Computed values

With DFT-r2SCAN, we obtain for (O2)_i in a-InGaO (In:Ga = 1:2) (void-adjacent site, q = 0 geometry: triplet O2, d(O–In) = 2.61 Å, no metal bond on the second O) (remark: a learned potential made the glass; not checked against measurements, and a related check on crystals missed; one site in one model) a trap depth E_c − E_t (2-/0) of 0.44 eV, a trap depth E_c − E_t (-/0) of 0.56 eV and a trap depth E_c − E_t (2-/-) of 0.33 eV.
With PBE0-D3(BJ)/SMD//B3LYP-D4, we obtain for the cleavage of the Si–N bond of the silicon nitride cluster model Si(NH2)2(OH)-NHSiH3 by HCl in aqueous solution (reactants plus 3 explicit H2O, preformed etchant complex conc. 1 M, associative mechanism) (remark: this method missed its lab check) a relative free energy ΔG of the adduct INT3 at 25 °C with the separated reactants as reference of 9.0 kJ/mol, a Gibbs energy of the fourth transition state relative to the separated reactants (Si-N breaks and Si-Cl breaks, 25 °C) of 20.9 kJ/mol and a Gibbs free energy of the product complex relative to the separated reactants at 25 °C of -41.5 kJ/mol.
Calculations on H interstitial in an Ru(0001)/amorphous HfO2/Ru(0001) stack (7.5 Å from the outermost electrode plane at interface 1, in a-HfO2, 10.5×10¹³ cm⁻²) with DFT-HSE06 (remark: one site in one model; run without spin) yield a q at E_F of the electrode of 1 e, a defect-induced gain in Bader electrons of the electrode of 0.39, a H–O bond length, the shortest bond of the H atom of 0.980 angstrom and a net Bader charge of the H atom of 0.64 e.
With PBEsol on HSE06 geometries, we obtain for a pair made of a carbon-for-silicon substitution and a carbon-for-silicon substitution in quartz (silica) (No. 154) (charge +1, spin 1/2, about C1 symmetry, nucleus: O with 2 Si at 1.61 Å, 2.61 Å from the atom with the most spin) a ¹⁷O isotropic hyperfine coupling constant of 0.78 MHz, a ¹⁷O dipolar hyperfine coupling T (A∥ = a_iso + 2T) of -11.7 MHz, a ¹⁷O NQCC of -4.81 MHz and a Voronoi spin population of the atom of 0.067 electrons.
Calculations on planar-constrained hexagonal h-Ga0.75Sc0.25N with 2.08% of the cations replaced by Lu (zero stress, one Ga35Sc12LuN48 special quasirandom structure (SQS)) with r2SCAN+rVV10 (remark: not checked against measurements) yield a ΔE relative to wurtzite of 256.1 meV per formula unit.
With HSE06-D3(BJ) on r2SCAN+rVV10 geometries, we obtain for a parallel bilayer of SnS2 on HfS2 sliding from AbC AbC to AbC BcA stacking (sites lettered from the bottom, anions in capitals, strained to a common lattice) (remark: not checked against measurements) a change in the electrostatic potential step (top vacuum minus bottom vacuum) of -18.8 mV and a switchable 2D polarisation (half the magnitude of the change in vertical dipole per unit area) of 0.083 pC/m.
Calculations on a suspended (100)-oriented film, 1.29 nm in thickness, of cubic nickel monoaluminide (No. 221) (9 atomic planes, Al termination on each side, ordered H adsorption on the top surface at 6.1 atoms nm⁻²) with PBEsol on rescaled r2SCAN geometries (remark: not checked against measurements) yield an adsorption energy per H atom relative to ½ H2 (negative = bound, no ZPE) of -0.36 eV.
With LAK, we obtain for interstitial F in a stack of amorphous SiO2 between W(110) electrodes with 1.8 more O per nm² (d = 1.6 Å from the electrode's outermost plane, interface 1, 8.8×10¹³ cm^-2) (remark: one site in one model; unstable Bader basins) a defect-induced gain in Bader electrons of the electrode of -0.68 and a net Bader charge of the F atom of -0.76 e.
With optB88-vdW//rev-vdW-DF2, we obtain for the reaction Mo((CH3)3CN)2(N(CH3)2)2(g) + 8 SiHCl3(g) → MoSi2(s) + 6 SiCl4(g) + 2 CH3C(CH2)CH3(g) + 2 CH3NCH2(g) + 6 H2(g) + N2(g) (remark: this method missed its lab check, putting depositions too far uphill) a ZPE-uncorrected reaction energy (electronic energies only) of 3.10 eV, a free energy change of the reaction at 200 °C, 1 bar of each gas of -2.42 eV, a free energy change of the reaction at 300 °C, 1 bar of each gas of -3.37 eV and a free energy change of the reaction at 400 °C, 1 bar of each gas of -4.34 eV.
With a collision-limit estimate on r2SCAN-D4//PBE0-D3(BJ), we obtain for the gas-phase reaction Ti(NMe2)3(NiPr2) → Ti(NMe2)3 + NiPr2 (remark: not checked against measurements) a log10(k∞,max/s⁻¹) at 200 °C of -14.3, a log10(k∞,max/s⁻¹) at 300 °C of -8.2 and a log10(k∞,max/s⁻¹) at 400 °C of -4.0.
With r2SCAN-D4/SMD//B3LYP-D4, we obtain for the cleavage of the Si–O bond in the borosilicate glass model cluster Si(OH)3-OB(OH)2 by aqueous H3PO4 (3 additional explicit H₂O, etchant at 1 mol L⁻¹, associative reaction path) (remark: this method missed its lab check) a Gibbs free energy of activation ΔG‡ at 25 °C for the greatest climb from the reactants or any previously reached minimum of 53.7 kJ/mol and a per-bond log10 TST rate (rate in s⁻¹) for 1 M etchant at T = 25 °C of 3.4.
Calculations on boron at an interstitial site in monoclinic hafnium oxide (No. 14) (spin state with total moment 0 μB for defect charge -1 and 1 μB for defect charge -2) with DFT-r2SCAN (remark: one charge is never the lowest (negative U); the host also self-traps holes; such energies were too low in their lab check) yield a vertical photoluminescence energy for hole capture at charge -2 of 2.85 eV.
Calculations on the 180° domain wall on (21-30) in wurtzite AgI (an IDB* with a kink every 2½ cells, whose step moves those kinks, at +3% biaxial strain across the polar axis) with HSE06 on r2SCAN+rVV10 geometries (remark: not checked against measurements) yield a domain-wall energy of 73.8 mJ/m² and an activation energy per unit area for moving the entire domain wall one step of 9.3 mJ/m².
Calculations on an O atom (bonded to 1 In, 1 Ga and 1 Zn; 2.93 Å from the defect) at an O vacancy holding one H (charge +1; as H on metal; the missing O was bonded to 2 Ga and 2 Zn; nearest metals Ga at 1.9 Å, Zn at 2.1 Å, Zn at 2.5 Å, Ga at 3.0 Å and Zn at 3.1 Å) in amorphous InGaZnO_x (In/Ga/Zn molar ratio 1/3/6) with LAK on r2SCAN geometries (remark: such values missed their lab check; a learned potential made the glass) yield an oxygen-17 quadrupolar coupling C_Q of 4.34 MHz.
With rev-vdW-DF2//r2SCAN+rVV10, we obtain for the reaction O-H* + (O)2MoF4* → (O)3MoF3* + HF (later ligand exchange; following O-H* + MoF6 → O-MoF5* + HF and then O-H* + O-MoF5* → (O)2MoF4* + HF; the grafted Mo is bonded to two O and one OH of the surface) on (0001)-oriented α-Al2O3 with a hydroxylated surface, 15.3 bridge-bonded OH per nm² (surface supercell of 1.37 nm²) (remark: not checked against measurements) a ΔE to the non-interacting products (reaction energy) of 0.86 eV, a reaction energy to the separated products at the best site found of -0.11 eV, an E_rxn, adsorbed final state, no desorption of 0.24 eV and an energy of desorption of the gaseous product of 0.61 eV.
Calculations on Pca2₁ ZrO2 with 3.12% Sr on cation sites, compensated by vacancies on 1.56% of O sites ((001)-oriented film at +3% biaxial strain, single Zr31SrO63 special quasirandom structure) with r2SCAN+rVV10 yield a mean Sr charge state from Bader partitioning, positive for electron loss of 1.60 e, a mean Zr charge state from Bader partitioning, positive for electron loss of 2.69 e and a mean O charge state from Bader partitioning, positive for electron loss of -1.35 e.
Calculations on the reaction of adsorbed MoO2I2 with adsorbed Al to give adsorbed MoO2I and adsorbed AlI on Mo(321) pre-covered with 5.4 Al atoms per nm² (A = 1.11 nm²) with r2SCAN+rVV10//rev-vdW-DF2 (remark: the same calculation in rev-vdW-DF2 missed its lab check on clean surfaces' barriers) yield a TS energy shift, covered minus clean surface, gas-referenced of 1.90 eV.
Calculations on an α-In2Se3-type monolayer of Ga2S3 (at -1% biaxial strain, uniform polarization reversal at fixed lattice, starting with the fourfold metal below and sixfold above, s is the path length over all atoms) with r2SCAN+rVV10 (remark: not checked against measurements) yield a height of the middle anion above the metals' mean at s = 2.3 Å of -0.08 Å, a height of the middle anion above the metals' mean at s = 2.62 Å of -0.16 Å, a height of the middle anion above the metals' mean at s = 2.94 Å of -0.23 Å, a height of the middle anion above the metals' mean at s = 3.26 Å of -0.28 Å, a height of the middle anion above the metals' mean at s = 3.58 Å of -0.31 Å and a height of the middle anion above the metals' mean at s = 3.92 Å of -0.32 Å.
Calculations on an O atom (neighbours Ga at 1.84 Å (which has 4 O), Ga at 1.90 Å (5 O), Ga at 1.91 Å (3 O); 3.06 Å from the defect) at an O vacancy (charge 0; the missing O was bonded to 3 Ga; nearest metals Ga at 1.5 Å, Ga at 1.7 Å, Ga at 2.2 Å, Ga at 3.3 Å and Ga at 3.5 Å) in amorphous form of Ga2O3 (spectral broadening 1 eV, measured ZnO peak used as the energy calibration standard) with r2SCAN with a full core hole (remark: such values missed their lab check; a learned potential made the glass) yield an oxygen K-edge XAS onset (0.25 Mb cross-section threshold) of 532.78 eV, a spectral centroid E_c of the oxygen K-edge absorption in the range 528 to 548 eV of 539.08 eV, an E_peak (O K-edge XAS, peak 1 of 4) of 534.7 eV, an O K-edge XAS peak position (peak 2 of 4) of 538.6 eV, a photon energy at the 3rd of 4 O K-edge absorption maxima of 543.4 eV and an O K-edge NEXAFS peak position (4th of 4) of 546.9 eV.
With scalar-relativistic r2SCAN, we obtain for the Fe–Bi pair (neutral atoms, isolated) (spin treatment: unrestricted, state: lowest found) a net number of unpaired electrons at 0.35 Å of 3, a net number of unpaired electrons at 0.4 Å of 3, a net number of unpaired electrons at 0.45 Å of 1, a net number of unpaired electrons at 0.5 Å of 1, a net number of unpaired electrons at 0.6 Å of 1 and a net number of unpaired electrons at 0.7 Å of 3.
Calculations on an O atom (bonded to 4 In; 2.91 Å from the defect) at interstitial H (charge -1; as H on metal; nearest metals In at 1.8 Å, In at 2.0 Å, In at 3.1 Å, In at 3.4 Å and In at 3.4 Å) in amorphous form of In2O3 with HSE06 on r2SCAN geometries (remark: such values missed their lab check; a learned potential made the glass; usually not the lowest form at this charge; includes a lasting rearrangement of the glass) yield an oxygen-17 quadrupolar coupling C_Q of 2.57 MHz.
Calculations on a Zn atom (bonded to 4 O; 3.07 Å from the defect) at an O vacancy holding two H (charge 0; as two H on metals; the missing O was bonded to 1 In, 1 Ga and 1 Zn; nearest metals Ga at 2.0 Å, Zn at 2.2 Å, In at 2.2 Å, Ga at 3.0 Å and Zn at 3.7 Å) in low-density amorphous structure of InGaZnO4 at 4.75 grams per cubic centimetre with HSE06 on r2SCAN geometries (remark: such values missed their lab check; a learned potential made the glass) yield a ⁶⁷Zn quadrupolar coupling constant C_Q of 28.7 MHz.
With B2GP-PLYP-D3(BJ)//ωB97X-D3(BJ), we obtain for gaseous Co(MeCp)(CO) (name: carbonyl(methylcyclopentadienyl)cobalt) (remark: this method's mean absolute error is over its lab check's limit; spin-contaminated; a ground state's spin is unsure) an adiabatic IP of 7.60 eV.
Calculations on the gas-phase reaction Al(Me-amd)I2 → Al(CH3)I2 + CH3NCNCH3 (Me-amd: N,N'-dimethylacetamidinate) with CCSD(T)//PBE0-D3(BJ) (remark: the same calculation in ωB97M-V missed its lab check on main-group barriers; the saddle lies below the separated products; a bond opens before this saddle, over an unknown barrier) yield an activation enthalpy of an individual reaction step at 298 K of 257.4 kJ/mol.
With PW6B95-D3(BJ)//ωB97X-D3(BJ), we obtain for the homogeneous gas reaction in which SiH2I2 and BH3 swap ligands to yield SiH3I and BH2I (remark: not checked against measurements) an enthalpy of reaction at 298 K of 2.0 kJ/mol.
With B3LYP-D4/C-PCM, we obtain for the first transition state in the aqueous cleavage of the Si-N bond of Si(OPO(OH)2)(OH)2-NHSiH3 (a cluster model of nitride in phosphoric acid) by acid hydrolysis with H3O⁺ (3 further explicit waters, etchant at 1 mol/L, associative path; at this point: Si-O forms) a length of the Si–N bond to the leaving group of 1.845 angstrom, an imaginary frequency magnitude of 103 1/cm, a silicon–oxygen separation along the forming bond of 2.316 angstrom and an angle between the incoming and leaving groups at the reaction center of 180 °.
Calculations on the reaction [C6H6N]* + Hf(NMe2)4 → NMe2* + [C6H6N]Hf(NMe2)3* (Hf(NMe2)4 = tetrakis(dimethylamido)hafnium) at a full inhibitor layer of aniline (bound by aniline + OH* → C6H6N* + H2O; 2.3 per nm²) on hydroxylated m-ZrO2(-111) surface (4.5 bridging OH/nm²) (supercell area 1.33 nm², p_gas = 10 Pa) with transition-state theory on ωB97M-V//r2SCAN+rVV10 (remark: not checked against measurements; from a constrained structure, not a true saddle; the top may be a constrained point on the way into the layer; with estimated vibrations) yield a lg(k/s⁻¹) for the reaction starting from the adsorbed state, 250 °C of 1.2.
With PBEsol (partly with r2SCAN force constants) + T-matrix and Boltzmann transport, we obtain for a tantalum-for-silicon substitution in zinc-blende silicon carbide (defects of charge +1 at 1 × 10²⁰ cm⁻³, no scattering by free electrons or holes) (remark: the same calculation in r2SCAN missed its lab check on dopants that give free carriers; from a small supercell, whose images affect the defect strongly) an average phonon-defect relaxation rate 1/τ at 2 THz, mass mismatch only of 3.7 ns⁻¹, an average phonon-defect relaxation rate 1/τ at 3 THz, mass mismatch only of 51 ns⁻¹, an average phonon-defect relaxation rate 1/τ at 4 THz, mass mismatch only of 690 ns⁻¹, an average phonon-defect relaxation rate 1/τ at 6 THz, mass mismatch only of 120 ns⁻¹, an average phonon-defect relaxation rate 1/τ at 8 THz, mass mismatch only of 65 ns⁻¹ and an average phonon-defect relaxation rate 1/τ at 12 THz, mass mismatch only of 68 ns⁻¹.
With transition-state theory on rev-vdW-DF2//r2SCAN+rVV10 (no better than guessing on published processes), we obtain for the initial uptake of SiH2Cl2 with no inhibitor on bare Si0.5Ge0.5(100), with buckled dimers (p(2×2)) versus amorphous Al2O3 with 7.2 OH per nm² (precursor at 10 Pa) (remark: this method missed its lab check on sticking probabilities; first steps on ideal surfaces, not a film's selectivity; one patch of a glass that a learned potential made; the limits are for a further step that takes 1 s or no time; the slab has a lower form; this approach missed its lab check on selectivity; uptake on Al2O3 may be too high; uptake on bare SiGe may be too low) a lower bound on log10 of the ratio of the uptake rate on bare SiGe to that on Al2O3 at 400 °C of -4.2, a lower bound on log10 of the ratio of the uptake rate on bare SiGe to that on Al2O3 at 500 °C of -5.2, a lower bound on log10 of the ratio of the uptake rate on bare SiGe to that on Al2O3 at 600 °C of -5.9, a log10 uptake rate ratio (bare SiGe over Al2O3, 400 °C, upper bound) of -2.8, a log10 uptake rate ratio (bare SiGe over Al2O3, 500 °C, upper bound) of -2.4 and a log10 uptake rate ratio (bare SiGe over Al2O3, 600 °C, upper bound) of -2.1.
Calculations on a single water molecule incorporated molecularly or as two hydroxyl groups in amorphous indium gallium zinc oxide (In:Ga:Zn = 10:1:1) (at a site beside a void where it rests at charge 0 as two hydroxyls, with O bonded to In at 2.12 Å, In at 2.29 Å, In at 2.30 Å, and O bonded to In at 2.09 Å, In at 2.14 Å) with HSE06 (relaxed in HSE06) (remark: a learned potential made the glass; not checked against measurements, and a related check on crystals missed; one site in one model) yield a relative energy of the two-OH form (intact molecule taken as zero) of -0.30 eV.
With ωB97M-V//ωB97X-D3(BJ), we obtain for e + GeHF3 → H + GeF3+ + 2e (dissociative ionization, gas phase) (remark: not checked against measurements) a minimum energy thermochemically required for the reaction at 0 K of 13.69 eV.
Calculations on the band of the torsion of SiH bonded to Ge (mixed with the bend of H bonded to two Si; one mode per cell) at the reacting site after the step SiH3* → SiH* + H2(g) (at two bonded surface atoms (Ge-SiH3 and Ge-H)) on H-terminated Si(110) (apart from the reaction site) (simulation cell of 1.3 nm²) with rev-vdW-DF2 (remark: the product may have lower forms) yield a harm. freq. of 517 1/cm.